First-principles data

Crystal, Symmetry, Case, Method, Remark, Result
ordered Ga₀.₂₅Al₀.₇₅P, "P4̄3m, #215", "B at the Al position (BAl), ordered phase of the alloy", r2SCAN with HSE06 band edges, -, single stable charge state of the dopant 0.00 e
ZrO₂ in the tetragonal P42/nmc phase, -, "polar-phase (011) in-plane lattice, ε_∥ = +1%, this phase in its lowest-energy epitaxial orientation", HSE06 on r2SCAN+rVV10 geometries, the same calculation in r2SCAN+rVV10 missed its lab check, total energy relative to the ferroelectric orthorhombic (Pca2_1) film 42.1 meV per formula unit
bulk AlP (F-43m) in which 3.12% of the aluminum sites are occupied by tin (impurity density 7.6×10²⁰ cm⁻³), -, "periodically repeated neutral dopants, lattice constants fixed at the undoped r2SCAN values, no SOC", HSE06 on r2SCAN geometries, not checked against measurements, number of free electrons per dopant atom 1; calculated energy gap of the pure host crystal 2.285 eV
4H-SiC, "P6₃mc, #186", "H–Be defect pair (Hᵢ–Be_Si), charge-state-specific ground-state geometry", DD-r2SCAN, not checked against measurements, lowest eigenvalue of the elastic dipole tensor in charge state 0 (positive for lattice expansion) -2.3 eV; intermediate eigenvalue of the elastic dipole tensor in charge state 0 (positive for lattice expansion) 3.7 eV; largest principal value of the elastic dipole tensor in charge state 0 (positive for lattice expansion) 12.0 eV
a-HfO₂ between two Ti₃AlC(001) contacts, -, O atom (bonded to 1 Ti at 1.95 Å and 3 Hf at 2.03 to 2.70 Å; 2.8 Å from the defect's centre; 1.9 Å into the amorphous HfO2 from the electrode's outer plane) at interstitial N (0.3 Å outside the electrode's outer plane) in a stack, PBEsol ΔSCF on r2SCAN geometries, atoms' shifts narrowly missed their lab check; one small model of the interface; the stack's own moments are left out; the shift's zero is unsure by a few tenths of an eV, "ΔBE(O 1s) vs. the defect-free a-HfO₂ average at 3–5.5 Å from the metal -0.21 eV; initial-state contribution to the O 1s core-level shift relative to the average line 3 to 5.5 Å from the metal in defect-free amorphous HfO₂ -0.05 eV; O 1s core-level shift due to final-state effects, taking as reference the mean line 3 to 5.5 Å from the metal in the defect-free amorphous HfO₂ layer -0.16 eV"
"ZrO₂ in the tetragonal P42/nmc structure with Nd replacing 6.25% of the cations, charge-balanced by vacancies on 1.56% of the O sites", -, "epitaxial constraint: polar phase (001), biaxial strain -2%, orientation of lowest energy for this phase, 1 SQS, Zr₃₀Nd₂O₆₃", r2SCAN, not checked against measurements, smallest pseudocubic lattice constant 4.994 Å; intermediate pseudocubic lattice parameter 5.205 Å; length of the longest pseudocubic cell edge 5.242 Å
overall reaction WBr₅(g) + (5/2) CH₃CH₂OH(g) = W(s) + (5/2) CH₃CHO(g) + 5 HBr(g), -, -, r2SCAN+rVV10//rev-vdW-DF2, "this method missed its lab check, putting depositions too far uphill", "electronic energy change of the reaction, ΔE 3.56 eV; free energy change of the reaction at 200 °C, 1 bar of each gas 0.18 eV; free energy change of the reaction at 300 °C, 1 bar of each gas -0.38 eV; free energy change of the reaction at 400 °C, 1 bar of each gas -0.93 eV"
clean (100) surface of MgO, -, "reaction MgCl2* + PEt3(g) → MgCl2(PEt3)* at a top Mg atom (originally bonded to 5 O), surface unit cell of 1.41 nm²", RPBE//r2SCAN+rVV10, not checked against measurements; a state may be metastable, reaction energy of ligand uptake 0.31 eV
α-quartz GeO₂, "P3₁21, #152", "N at the O position (NO), M_tot = 1 μ_B at q = 0, M_tot = 0 μ_B at q = -1", DD-r2SCAN, -, "mass-weighted displacement ΔQ between charge states 0 and -1 2.62 amu^½ Å; max. atomic displacement, 0/-1 0.17 Å"
wurtzite AlN, -, "Ge–C defect pair (GeAl–CN), charge 0, Cs symmetry, atom: the defect's C, with 1 Ge and 3 Al as neighbours", PBEsol at r2SCAN's lattice, -, largest wavenumber from the one-atom partial Hessian (rest of the lattice frozen) 807 cm^-1
a 6-atom Zn cluster on bare β-Mo2N(001), -, unreacted with the surface, RPBE, the same calculation in r2SCAN+rVV10 missed its lab check, energy of the heaped or upright form relative to the flat-lying form 0.84 eV
an extra Mg atom in amorphous silicon oxycarbide with 9% C and no H, -, "charge 0, mean over cells", DD-PBE0 on r2SCAN geometries, not checked against measurements; the glass is a bond-switching model; a lower path may be missing, "migration energy barrier to a distance of 10 Å, referenced to the lowest site 3.09 eV"
amorphous In-Zn-O with In:Zn = 1:3, -, "Zn atom (bonded to 4 O at 1.92 to 2.00 Å) (the higher in coupling of 2 such), defect-free, melt-quenched sample 7", r2SCAN with semicore states, such values missed their lab check; a learned potential made the glass, electric quadrupole interaction constant C_Q(⁶⁷Zn) 17.6 MHz
amorphous In-Zn oxide (In:Zn = 1:2), -, "In atom (bonded to 5 O; to 6 O without the defect; 2.50 Å from the defect) at an O vacancy holding one H (charge +1; as H on metal; the missing O was bonded to 2 In and 2 Zn; nearest metals Zn at 2.0 Å, In at 2.1 Å, Zn at 2.1 Å, In at 2.5 Å and Zn at 2.9 Å)", r2SCAN, "such values missed their lab check, which had only other elements; a learned potential made the glass", QCC C_Q for In-115 264 MHz; asymmetry parameter of the nuclear quadrupole interaction 0.45
amorphous HfO₂ bearing 6.7 OH groups per square nanometer, -, "surface Hf atom (bonded to 6 O, and to Br of the adsorbate; 3.1 Å below the adsorbate-free surface's top heavy atom) beside intact adsorbed SiBr4, surface coverage 0.84 nm⁻²", HSE06 ΔSCF on r2SCAN+rVV10 geometries, "its lab check passed, but had no case like this; one small patch, and a learned potential made the glass; at best metastable, as a reacted form is lower; less sure for a transition metal in a compound", Hf 4f7/2 binding energy shift relative to the substrate peak 0.54 eV
amorphous In-Ga-Zn oxide (In:Ga:Zn = 2:1:1), -, "O atom (neighbours Zn at 1.95 Å (which has 4 O), Zn at 1.97 Å (4 O), In at 2.13 Å (6 O), In at 2.21 Å (6 O)), defect-free, quenched sample 5, 1 eV broadening, energy scale calibrated to ZnO's measured peak", LAK with a full core hole on r2SCAN geometries, not checked against measurements; a learned potential made the glass, O K-edge σ_abs at peak 1 of 2 1.09 Mb; O K-edge XAS intensity at the top of peak 2 of 2 (as a cross section) 0.88 Mb
pristine rhodium (111) substrate, -, "surface Rh atom (bonded to 9 Rh, and to Cl of the adsorbate; 0.1 Å above the adsorbate-free surface's top heavy atom) beside intact adsorbed PCl3, surface coverage 1.01 nm⁻²", PBEsol ΔSCF on r2SCAN+rVV10 geometries, "its lab check passed, but had no case like this; at best metastable, as a reacted form is lower", BE(Rh 3d5/2) relative to the Fermi edge with single-line experimental calibration 306.92 eV; Rh 3d5/2 binding energy shift relative to the substrate peak -0.30 eV
W interstitial in a-Mo₂C, -, "atom relaxed after insertion at the largest voids, unweighted mean over sites", r2SCAN, a learned potential made the glass, atoms-in-molecules (AIM) charge on W at the saddle of the easiest diffusion jump 0.67 e; atoms-in-molecules (AIM) volume of W at the saddle of the easiest diffusion jump 15.0 Å3; on-site magnetic moment of tungsten at the saddle point of the lowest-activation-energy hop 0 μB; first-neighbor distance of W at the saddle of the hop with the lowest activation energy 2.14 Å
H-terminated Ge(100)-(2×1) (one H per dimer atom), -, "band of the bend of GeH bonded to three Ge (16 modes per cell), 1.3 nm² supercell", rev-vdW-DF2, not checked against measurements, "integrated IR absorption intensity per cell, polarised along the surface normal 2.2 km/mol"
CaMgSi₂O₆ in non-crystalline form, -, one H2O molecule, PBE0-D3(BJ) on r2SCAN+rVV10 geometries, "not checked against measurements; a learned potential made the glass; for the intact gas, which may also react with the glass; in some cells the gas reacts beyond the saddle, or a lower path may be missing, or one of the path's saddles is unconfirmed, so the barrier may be too low", "permeation energy barrier ΔE_perm (top of the easiest pathway through the glass, with the free gas as zero), median value for 5 cells 0.38 eV; median diffusion barrier over 5 cells (highest point on the lowest-barrier path through the glass, relative to the lowest-energy site) 1.71 eV"
unsupported (0001) nanosheet of 7 cation layers taken from the wurtzite polymorph of GaN (P6_3mc), -, "2×2 cell of 35 Å², terminated by 3 OH⁻ (positive face) and 3 H⁺ (negative face), with 1 Ga replaced by In in the middle layers", r2SCAN+rVV10, not checked against measurements, site-averaged indium effective coordination number 4.0; average bond length around indium 2.090 Å; average q_Bader(In) 1.56 e; mean bond-vector change far from the dopant atoms 0.01 Å
β-Si₃N₄(101̄0) slab terminated by 4.5 NH₂ and 4.5 NH per square nanometer of surface, -, "Si atom (bonded to 2 H and 2 Cl, and to 2 N of the surface) of intact adsorbed SiH2Cl2, surface coverage 0.76 nm⁻²", PBEsol ΔSCF on r2SCAN+rVV10 geometries, "its lab check passed, but had no case like this", "Si 2p3/2 BE (vs. E_vac of the adsorbate-free surface, one-point calibration to experiment) 105.23 eV; Si 2p3/2 binding energy shift relative to the substrate peak -0.22 eV"
a-In–Ga–Zn–O with cation ratio In:Ga:Zn = 1:3:2, -, "Ga atom (bonded to 4 O at 1.83 to 1.89 Å), defect-free, melt-quenched sample 6", LAK on r2SCAN geometries, "such values missed their lab check; a learned potential made the glass; the sign means little, as η is near 1", ⁷¹Ga quadrupole coupling constant (C_Q) -13.8 MHz
ordered Hf₀.₅Zr₀.₅O₂, "Pc, #7", "O–W defect pair (Oᵢ–W_Hf), polar orthorhombic phase, Hf and Zr in alternate (001) planes, charge -1, spin 1/2, about C1 symmetry, nucleus: Zr with 7 O at 2.05 to 2.28 Å, 3.48 Å from the atom with the most spin", HSE06, hardly checked against measurements for such a metal; the isotropic part is numerically unsure by about 3 MHz; the isotropic part lacks core polarization, zirconium-91 principal hyperfine coupling (smallest in magnitude) -11.3 MHz; intermediate-magnitude principal value of the ⁹¹Zr hyperfine tensor -12.2 MHz; ⁹¹Zr principal hyperfine coupling constant of largest magnitude -14.5 MHz
GaP, F-43m, "Si on P's site at the Ga core of the 90° Shockley partial, Burgers vector 1/6⟨112⟩, line along ⟨110⟩, glide plane (111), core structure: glide set, with the double-period reconstruction, one defect per 15.4 Å of line", r2SCAN, -, "nearest-neighbour distance of Si in the bulk, charge state -1 2.35 Å; Löwdin charge of Si in the bulk, charge state -1 -0.08 e"
amorphous InGaZnO₄ bearing 6.9 OH groups per square nanometer, -, "N atom (bonded to 2 C and Hf, and to Ga of the surface) of intact adsorbed Hf(NEtMe)4, surface coverage 0.43 nm⁻²", PBEsol ΔSCF on r2SCAN+rVV10 geometries, "not checked against measurements; one small patch, and a learned potential made the glass; the surface is metastable, as it has a lower form; at best metastable, as a reacted form is lower", nitrogen 1s core-level shift (CLS) from the N site with 2 C and one Hf as nearest neighbours in an isolated Hf(NEtMe)4 molecule 0.45 eV
Rh-Al compound RhAl, "Pm3̄m, #221", "La diffusing by the vacancy mechanism, substitutional on the Rh site, paired with V_Rh", PBEsol on r2SCAN geometries, not checked against measurements; may not be converged with the cell's size; the host rearranges differently round the pair and the lone vacancy, solute–vacancy binding energy (positive = attractive) 0.61 eV
"Ir cluster of 4 atoms on the Si(111) surface, each top Si site bearing a single CH₃", -, "minimum-energy configuration found, non-reacted with the surface", rev-vdW-DF2, the same calculation in r2SCAN+rVV10 missed its lab check; may include a change of the surface itself; an atom lies within the surface; includes the cost of raising sunken adatoms to the surface; rests on an intact structure that is metastable against reacting with the surface, E_b = [n E_adatom/slab − E_cluster/slab − (n − 1) E_slab]/n -1.74 eV; dissociation energy for loss of one atom as an isolated adatom -0.08 eV
Se-site Pb in free-standing 2H-MoSe₂ single layer, -, -, dielectric-dependent range-separated hybrid r2SCAN, such values missed their lab check, charge-state transition level (0/+) referenced to the VBM 0.56 eV; donor ionization energy (0/+) 1.88 eV; vacuum-referenced (+1/0) charge transition level -5.43 eV; acceptor ionization energy (-/0) 1.69 eV; charge-state transition level (-/0) under the CBM 0.75 eV; vacuum-referenced (0/-1) charge transition level -4.30 eV
reaction Cu(hfac)2(g) + [AlI3]2(g) + 21/2 H2(g) → CuAl(s) + Al(hfac)I2(g) + CH3CCH(g) + C2H4(g) + 2 H2O(g) + 6 HF(g) + 4 HI(g), -, hfac: hexafluoroacetylacetonate, r2SCAN+rVV10//rev-vdW-DF2, "this method missed its lab check, putting depositions too far uphill", "electronic energy change of the reaction, ΔE -0.98 eV; free energy change of the reaction at 200 °C, 1 bar of each gas -2.92 eV; free energy change of the reaction at 300 °C, 1 bar of each gas -3.53 eV; free energy change of the reaction at 400 °C, 1 bar of each gas -4.10 eV"
amorphous Ga-Zn-O with Ga:Zn = 1:5, -, "O atom (bonded to 4 Zn; 3.15 Å from the defect) at an O vacancy (charge 0; the missing O was bonded to 5 Zn; nearest metals Zn at 1.9 Å, Zn at 2.0 Å, Zn at 2.1 Å, Zn at 2.4 Å and Zn at 2.6 Å)", r2SCAN, such values missed their lab check; a learned potential made the glass, ¹⁷O C_Q -1.13 MHz; asymmetry parameter of the nuclear quadrupole interaction 0.75
gas-phase ligand-exchange reaction WO₂(C₂H₅)Cl + Zn(C₂H₅)₂ → WO₂(C₂H₅)₂ + Zn(C₂H₅)Cl, -, -, ωB97X-D3(BJ), -, "TS entropy at 298 K and 1 bar relative to the separated reactants, singlet path -208.8 J/(mol K); zero-point term in the enthalpy of activation for the singlet pathway, referenced to separated reactants 6.1 kJ mol⁻¹"